Computed values

a-InGaZnO4 at a low density of 5.24 g/cm³, O atom (bonded to 2 In and 2 Zn; to 2 In and 1 Zn without the defect; 3.40 Å from the defect) at interstitial H (charge +1; as a hydroxyl; nearest metals In at 2.8 Å, Zn at 2.9 Å, In at 3.0 Å, Zn at 3.0 Å and In at 3.1 Å)
functional: DFT (r2SCAN)
remark: such values missed their lab check; a learned potential made the glass; includes a lasting rearrangement of the glass
¹⁷O quadrupole coupling constant (C_Q): 1.45 MHz
EFG tensor asymmetry: 0.49

amorphous In-Zn oxide (In:Zn = 1:2), O atom (bonded to 1 In and 3 Zn; 3.34 Å from the defect) at an O vacancy holding two H (charge +2; as one H on metal and a hydroxyl; the missing O was bonded to 2 In and 2 Zn; nearest metals Zn at 2.0 Å, In at 2.1 Å, In at 2.6 Å, Zn at 3.0 Å and Zn at 3.0 Å)
functional: DFT (r2SCAN)
remark: such values missed their lab check; a learned potential made the glass
¹⁷O quadrupole coupling constant (C_Q): -2.75 MHz
EFG tensor asymmetry: 0.49

amorphous Ga2O3, O atom (bonded to 3 Ga at 1.87 to 1.91 Å) (the lower in coupling of 2 such), defect-free, quenched sample 4
functional: r2SCAN with semicore states
remark: such values missed their lab check; a learned potential made the glass
¹⁷O quadrupole coupling constant (C_Q): 5.09 MHz

amorphous In-Ga-Zn oxide (In:Ga:Zn = 4:2:3), O atom (bonded to 1 In, 2 Ga and 1 Zn; to 2 In and 2 Ga without the defect; 3.77 Å from the defect) at interstitial H (charge -1; as a hydroxyl; nearest metals Ga at 2.4 Å, Zn at 2.6 Å, Zn at 2.8 Å, In at 2.9 Å and Ga at 3.0 Å)
functional: HSE06 on r2SCAN geometries
remark: such values missed their lab check; a learned potential made the glass; metals trap two of the electrons, and in HSE06 such forms are almost never as stable as charge +1
¹⁷O quadrupole coupling constant (C_Q): -3.97 MHz